Computed values

We ran rev-vdW-DF2 on the reaction RhCp(CO)2* → RhCp(CO)* + CO* on Rh(100) (remark: this method missed its lab check) and found that its energy of the transition state relative to the gas-phase reactant is -3.98 eV. We ran RPBE//rev-vdW-DF2 on the reaction Ru(EtCp)(dmpd)* → Ru(dmpd)* + (EtCp)* on Ru(10-15) precovered with 1.2 dmpd per nm² (1.69 nm² cell, dmpd: 2,4-dimethylpentadienyl) (remark: the barrier may be far too high, as the path may not begin at the reactant's lowest pose; the clean surface's value is doubtful; it binds differently on the clean surface) and found that its energy of the transition state less that on the clean surface, both relative to the gas is 3.87 eV. We ran r2SCAN+rVV10 on the reaction N2H4(g) + H* → N2H3* + H2(g) (exchange with a surface group; the molecule's H atom bonds to the surface group's H atom, and the rest of the molecule stays on the surface) at a surface Al atom on otherwise bare AlN(11-20) surface (calculated in a cell of 1.07 square nanometers) and found that its change in the cell's outward dipole (after the step, with any gaseous product gone, from the surface before the step) is 0.34 e Å. When a Ga atom (bonded to 4 O; 2.35 Å from the defect) at an O vacancy (charge +2; the missing O was bonded to 1 In and 2 Ga; nearest metals Ga at 2.1 Å, In at 2.3 Å, Ga at 2.4 Å, Ga at 3.0 Å and In at 3.5 Å) in amorphous indium gallium oxide with an atomic In:Ga ratio of 1:1 is calculated with LAK on r2SCAN geometries (remark: such values missed their lab check; a learned potential made the glass), the quadrupole coupling C_Q of ⁷¹Ga is 12.7 MHz.